Compound, Space group, Case, Theory, Remark, Result
orthorhombic MnCa₃N₃, "Cmcm, orthorhombic", -, PBEsol+DMFT, -, long-time d-shell moment in the paramagnet (maximum over sites) 2.033 μ_B; largest unscreened (instantaneous) d-shell local moment 2.477 μ_B
Ba3Cr2O8, R-3m, -, PBEsol+DMFT, -, long-time d-shell moment in the paramagnet (maximum over sites) 0.900 μ_B; largest unscreened (instantaneous) d-shell local moment 1.777 μ_B
monoclinic FeMn₃B₃C, "Pm, monoclinic", -, PBEsol+DMFT, -, long-time d-shell moment in the paramagnet (maximum over sites) 1.541 μ_B; largest unscreened (instantaneous) d-shell local moment 2.420 μ_B; quasiparticle mass enhancement factor m*/m_b 2.819
NiPS, Pca21, "neutral Ni vacancy, 24-atom cell", PBEsol+DMFT, -, long-time d-shell moment in the paramagnet (maximum over sites) 0.133 μ_B; largest unscreened (instantaneous) d-shell local moment 1.069 μ_B
Mg13Mn, C2/m, -, PBEsol+DMFT, not the ground state, long-time d-shell moment in the paramagnet (maximum over sites) 3.019 μ_B; largest unscreened (instantaneous) d-shell local moment 3.210 μ_B
monoclinic PdTe₅, "P2/m, monoclinic", -, PBEsol+DMFT, -, long-time d-shell moment in the paramagnet (maximum over sites) 0.034 μ_B; largest unscreened (instantaneous) d-shell local moment 0.807 μ_B; quasiparticle mass enhancement factor m*/m_b 1.010
trigonal VMo₃Se₃Te₅, "P3m1, trigonal", "neutral antisite vanadium on the Se sublattice (site 1 of 3), 36-atom cell", PBEsol+DMFT, -, long-time d-shell moment in the paramagnet (maximum over sites) 1.479 μ_B; largest unscreened (instantaneous) d-shell local moment 2.422 μ_B
trigonal CoS₂O₆F₂, "P3̄, trigonal", "atomically thin sheet, 1 layer", PBEsol+DMFT, -, long-time d-shell moment in the paramagnet (maximum over sites) 2.876 μ_B; largest unscreened (instantaneous) d-shell local moment 2.899 μ_B
RhNiCuZn, F-43m, "Cd substituting for Cu, 1 in 8", PBEsol+DMFT, -, long-time d-shell moment in the paramagnet (maximum over sites) 0.322 μ_B; largest unscreened (instantaneous) d-shell local moment 1.079 μ_B
monoclinic CuNi₂Ru₃, "C2, monoclinic", -, PBEsol+DMFT, -, long-time d-shell moment in the paramagnet (maximum over sites) 0.299 μ_B; largest unscreened (instantaneous) d-shell local moment 1.584 μ_B; quasiparticle mass enhancement factor m*/m_b 1.438
cubic AlPtMnTi, "F4̄3m, cubic", "(110) surface plane, 8.5 Å film", PBEsol+DMFT, -, long-time d-shell moment in the paramagnet (maximum over sites) 3.657 μ_B; largest unscreened (instantaneous) d-shell local moment 3.761 μ_B
hexagonal MnKCO₃F, "P6̄c2, hexagonal", -, PBEsol+DMFT, not the ground state, long-time d-shell moment in the paramagnet (maximum over sites) 4.881 μ_B; largest unscreened (instantaneous) d-shell local moment 4.893 μ_B